Q: What does LAK on r2SCAN geometries give for an O atom (bonded to 1 In and 2 Ga; 2.59 Å from the defect) at an O vacancy (charge 0; the missing O was bonded to 3 In and 1 Ga; nearest metals In at 1.9 Å, In at 2.1 Å, In at 2.4 Å, Ga at 2.4 Å and Ga at 3.7 Å) in amorphous phase of In-Ga-Zn-O with 3:2:1 cation stoichiometry (remark: such values missed their lab check; a learned potential made the glass; it may ionize in a larger cell)?
A: The quadrupole coupling C_Q of ¹⁷O is 4.67 MHz.

Q: What does r2SCAN ΔSCF on r2SCAN+rVV10 geometries give for a Sn atom (in C6H18N3Sn; bonded to 3 N, and to O of the surface) of the adsorbed product of the step O-H* + Sn(NMe2)4 → O-Sn(NMe2)3* + HNMe2 on OH/H-terminated Ge(100)-(2×1) (one of each per dimer, all OH on the same side of the dimer row) (surface coverage 0.78 nm⁻²) (remark: not checked against measurements; the product may have lower forms; less sure, as electrons probably drifted into a level that the hole pulls down)?
A: The core-level Sn 3d5/2 binding-energy shift (relative to Sn bonded to 4 N in gaseous Sn(NMe2)4) is -0.30 eV and the final-state (screening) part of the Sn 3d5/2 shift (relative to Sn bonded to 4 N in gaseous Sn(NMe2)4) is -1.15 eV.

Task: estimate the r2SCAN on r2SCAN+rVV10 geometries result for a Br atom (bonded to Si, and to 2 Hf of the surface) of intact adsorbed SiBr4 on hydroxylated (-111) face of monoclinic-phase HfO<sub>2</sub> bearing 2.3 terminal and 2.3 bridging OH groups per square nanometer (surface coverage 0.76 nm⁻²) (remark: partly dissociated, with a bond stretched by over 18%; at best metastable, as a reacted form is lower).
Answer: Bader charge of Br (ground state) -0.64 e, Bader charge of Br (with the core hole, counting its charge) 0.02 e and adsorbate's gain of Bader electrons with the core hole (which overstates the charge transfer) 0.22

Q: What does r2SCAN give for a freestanding (0001) thin film (t = 2.99 nm) of Cu<sub>2</sub>Al<sub>3</sub> (space group P-3m1, #164) (30 atomic planes, Al termination top and bottom, bulk-truncated d<sub>12</sub>(Al–Cu) = 0.95 Å, 300 K, I ∥ [11-20]) (remark: not checked against measurements; magnetic here, unlike the bulk, perhaps spuriously; another spin state competes)?
A: The ballistic conductance per width is 21.2 G₀/nm, the ballistic conductance per cross-sectional area is 0.550 ×10¹⁵ S/m², the ratio to the bulk's ballistic conductance per area is 1.00, the ratio to the bulk's conductivity (at the same constant relaxation time) is 0.810 and the share of the ballistic conductance in the majority spin channel is 52 %.

Task: estimate the r2SCAN with semicore states result for an O atom (bonded to 2 In and 1 Ga at 1.87 to 2.18 Å) in amorphous In-Ga oxide (In:Ga = 3:1) (defect-free, quenched sample 5) (remark: such values missed their lab check; a learned potential made the glass).
Answer: quadrupole coupling C_Q of ¹⁷O 4.78 MHz

Task: estimate the LAK on r2SCAN geometries result for a Zn atom (bonded to 4 O; 3.63 Å from the defect) at an O vacancy with one H 4.0 Å away (charge -1; as H on metal; the missing O was bonded to 1 In, 1 Ga and 1 Zn; the metals nearest to the vacant site are Ga at 1.4 Å, In at 1.7 Å, Zn at 2.2 Å, Zn at 3.3 Å and In at 3.5 Å) in InGaZnO<sub>4</sub> in the amorphous state (remark: such values missed their lab check; a learned potential made the glass; metals trap two of the electrons, and in HSE06 such forms are almost never as stable as charge +1).
Answer: quadrupole coupling C_Q of ⁶⁷Zn -22.5 MHz

Q: What does rev-vdW-DF2 give for an ordered monolayer of the phosphonic acid C8H19O3P (R-PO(OH)2 → RPO3H* + ½ H2, R = octyl) on pristine (110) face of RuAl (remark: not checked against measurements; r2SCAN+rVV10's magnetism here may be an artefact; a small difference, which magnifies errors)?
A: The reaction energy per added molecule (on going from 3.19 to 3.99 per nm², negative if favourable) is -2.3 eV.

Task: estimate the harmonic transition-state theory on RPBE//rev-vdW-DF2 result for the dissociation of adsorbed Mo(OH)Cl<sub>4</sub> into adsorbed MoCl<sub>4</sub> and OH on the Si-terminated Mo<sub>5</sub>Si<sub>3</sub>(110) surface (remark: a bond is so stretched that an adsorbate may be little more than its pieces).
Answer: log10 of the backward rate constant in s⁻¹ (300 °C, per site at unit coverages) 6.4

Q: What does HSE06 ΔSCF on r2SCAN+rVV10 geometries give for a surface O atom (bonded to Si, and to Mo of the adsorbate; 0.4 Å below the adsorbate-free surface's top heavy atom) beside reacted Mo(NMe2)4 (inserted into a surface Si-O bond) on F-terminated amorphous SiO<sub>2</sub> (4.1 F nm⁻²) (surface coverage 0.69 nm⁻²) (remark: its lab check passed, but had no case like this; one small patch, and a learned potential made the glass; the surface is metastable, as it has a lower form; other products may be lower)?
A: The core-level O 1s binding energy (from the vacuum level of the adsorbate-free surface, calibrated to one measured line) is 535.73 eV and the core-level O 1s binding-energy shift (relative to the substrate's own line) is -3.07 eV.

Task: estimate the r2SCAN-D4//ωB97X-D3(BJ) result for the product complex of the gas-phase ligand exchange SnCl2 + AlH(CH3)2 → SnHCl + Al(CH3)2Cl (singlet) (remark: not checked against measurements).
Answer: enthalpy at 298 K relative to the separated reactants -151.0 kJ/mol

Task: estimate the r2SCAN with semicore states result for an O atom (bonded to 2 Ga and 1 Zn at 1.84 to 1.95 Å) in amorphous Ga-Zn oxide (Ga:Zn = 2:1) (defect-free, quenched sample 8) (remark: such values missed their lab check; a learned potential made the glass).
Answer: quadrupole coupling C_Q of ¹⁷O 5.21 MHz

Q: What does ωB97M-V/SMD//B3LYP-D4 give for the second transition state in the aqueous cleavage of the Ge-Ge bond of Ge(OH)-Ge at a corner of a ten-atom cage cut from germanium and capped with H, as on a (111) face (a cluster model of germanium) by OH⁻ (3 further explicit waters, etchant at 1 mol/L, direct path with no adduct; at this point: H transfer)?
A: The intrinsic atomic orbital charge on the central Ge is 0.91 e and the intrinsic atomic orbital charge on the leaving Ge is -0.07 e.